compound & system & functional & remark & result \\
\hline
InGaS2 & sheet & PBE+D3(BJ) & doubtful & ionization energy 6.26 eV \\
orthorhombic silicon(IV) sulfide & - & PBE+D3(BJ) & - & me* 0.91 mₑ \\